compound  symmetry  functional  shear modulus μ [GPa]  Young's modulus [GPa]
TiW$_{3}$P$_{4}$  P-6m2  r²SCAN  144  356
Ag2HgSiTe4  I-42m  r2SCAN+rVV10  14  38
LiLaTe$_{2}$  R-3m  r²SCAN  15  39
DyIrGe  Pnma  r²SCAN  70  182